Computed values

When silver replacing aluminum in 2H-aluminium nitride (total magnetic moment 1 μB for q = -1 and 0 μB for q = -2) is calculated with r2SCAN meta-GGA, the ΔQ in the one-dimensional configuration coordinate diagram (-1/-2) is 1.97 amu^½ Å and the largest shift in atomic position between the relaxed -1 and -2 charge states is 0.22 Å.
When Zr(C2H4)Cp2Cl adsorbed on Al-terminated D023-ZrAl3(110) is calculated with rev-vdW-DF2 (remark: this method missed its lab check), the ΔE_form (ref. Zr(s), CH4(g), HCl(g), H2(g)) is 8.66 eV.
When SiCl4/CoSi2(111) (Si-terminated) with 3.4 EtCp/nm² preadsorbed (1.49 nm² of surface per periodic cell) is calculated with rev-vdW-DF2 (remark: this method missed its lab check on clean surfaces; the layer has a lower arrangement that the search missed; the clean surface's cell may differ in width), the change in adsorption energy relative to the clean surface (positive = weaker binding) is 0.03 eV.
When In-on-Hf substitutional defect near the amorphous HfO2/amorphous InGa3Zn2O8 heterointerface (6-coordinated site (all O) in amorphous HfO2, 1.4 Å away from interface 2) is calculated with TASK (remark: one site in one model; the glass itself may hold the carrier; involves a charge at which the stack's own anions bond to each other; not converged with the cell's size; the same calculation in HSE06 missed its lab check), the Et − Ev (+1/-1), a-InGa3Zn2O8 is 0.07 eV.
We ran RPBE on rescaled r²SCAN geometries on a free-standing 3 nm thick (10-10) film of Pd2Al3 [P-3m1] (25 atomic layers, both faces Al-terminated, 300 K, current along [1-210]) (remark: not checked against measurements) and found that its ballistic conductance normalised to width is 18.3 G₀/nm, its area-normalized ballistic conductance is 0.467 ×10¹⁵ S/m², its ballistic conductance per unit area relative to bulk is 0.856 and its conductivity relative to bulk at the same constant relaxation time is 0.720.
When a chlorine–magnesium defect pair (Cl_O–Mg_Ga) in monoclinic gallium sesquioxide (charge 0, on the Ga site with 6 O at 1.94 to 2.07 Å and the O site with 3 Ga at 1.84 to 1.94 Å, atom: Ga with 3 O at 1.80 to 1.82 Å and 1 Cl at 2.24 Å, 2.2 Å from the defect) is calculated with PBEsol ΔSCF on r²SCAN geometries (remark: such values missed their lab check, which had only other elements), the ΔEB(Ga 2p) relative to the same site in the perfect lattice is 0.59 eV and the Ga 2p core-level shift with respect to the site-averaged pristine bulk value is 0.65 eV.
When the Ni adatom on Ni/Si-terminated δ-Ni2Si(101) (unreconstructed surface, lowest-energy termination) is calculated with r²SCAN + transition-state theory with r²SCAN vibrations (remark: this method missed its lab check on pure metals' adatoms; a lower path may exist; may include the magnetism of the slab's underside; uses lower magnetic states in which it wasn't relaxed), the log10 of the defect diffusion coefficient in cm²/s at 300 °C perpendicular to [010] is -11.8, the log10(δD_s / cm³ s⁻¹) at 100 °C across [010], stoichiometric crystal is -34.2, the log10(δD_s / cm³ s⁻¹) at 300 °C across [010], stoichiometric crystal is -25.3 and the log10(δD_s / cm³ s⁻¹) at 400 °C across [010], stoichiometric crystal is -22.9.
We ran r²SCAN+rVV10 on the etch step XeF2(g) → F (on 1 Mo) + XeF (near the surface, with no covalent bond to it) (XeF2 breaking its Xe-F bond) on bare β-Mo2N(001) (1.44 nm² cell) (remark: not checked against measurements; r2SCAN+rVV10's magnetism here may be an artefact; the surface is metastable, as it has a lower form) and found that its reaction energy ΔEr from the isolated reactants to the product is -4.04 eV.
When polar orthorhombic (Pca21) Hf0.5Zr0.5O2 with Ba on 3.12% of the cation sites and compensating vacancies on 1.56% of the O sites ((111) layer, +1% biaxial strain, one quasi-random Zr16Hf15BaO63 structure, lowest polarization-inversion path found with no constraint on the path, 32 formula units) is calculated with r²SCAN+rVV10 (remark: the saddle is unconfirmed), the V‡ per cation site is 33.83 Å^3 and the calculated energy gap (at the transition state) is 4.5 eV.
We ran r²SCAN with HSE06 band edges on Na on Ga's site in luzonite Ga3AlAs4 [P-43m] (an ordered alloy) and found that its maximum stable charge state, q_max is 0.00 e and its minimum stable charge q_min is -2 e.
We ran r2SCAN meta-GGA on solute Rh atoms in orthorhombic iridium monosilicide [Pnma] (chemical-potential range limited by precipitation of the pure elements or by vacancies forming spontaneously, without other compounds as competing phases) (remark: not checked against measurements) and found that its equilibrium activation energy for diffusion by the interstitial mechanism, relative to its most stable site (Ir-rich limit) is 3.71 eV and its equilibrium activation energy for diffusion by the interstitial mechanism, relative to its most stable site (Si-rich limit) is 5.17 eV.
We ran r²SCAN with a full core hole on an O atom (neighbours Ga at 1.82 Å (which has 4 O), Zn at 1.91 Å (4 O), Zn at 1.97 Å (4 O)) in amorphous gallium-zinc oxide (1:2 Ga:Zn) (quenched sample no. 6, free of defects, convolved with a 1 eV broadening function, energies calibrated on the observed peak of ZnO) (remark: such values missed their lab check; a learned potential made the glass) and found that its oxygen K-edge XAS onset (0.25 Mb cross-section threshold) is 532.35 eV, its O K-edge XAS centroid (528–548 eV) is 538.55 eV, its energy of the 1st of 2 peaks in the oxygen K-edge X-ray absorption spectrum is 535.7 eV and its O K-edge NEXAFS peak energy (2nd peak out of 2) is 541.8 eV.